Calculated properties

1. IrCo4Ag [P3m1]: DFT-PBEsol (remark: without LO-TO splitting) highest zone-center phonon frequency 305 cm⁻¹